At the r2SCAN molecular dynamics level, the recoil ejection of TiO from the surface of initially bare TiN(100), then modified (N replaced by 2 O: 5.6 per nm²) (kick along the outward normal to the group TiO as a whole with ligands that it shared with its neighbours, which has 1 Ti-N, 3 Ti-O and 1 O-Ti bonds to the surface and whose Ti is outermost, 0.71 nm² cell at 0 K, one trajectory after a recoil of 13.4 eV) shows a force pulling the TiO back (at 92.98 fs) of 1.91 eV/Å and a force pulling the TiO back (at 124.52 fs) of 0.98 eV/Å.